DFT results

With PET-OMat-S (machine-learned potential), we obtain for ordered Mg0.25Hg0.25Cd0.5Te in Cm, monoclinic a volume per atom of 36 A^3/atom. With HSE, we obtain for intermetallic MgRuPd2 in P4/mmm, tetragonal a heat of formation of -0.1 eV atom⁻¹.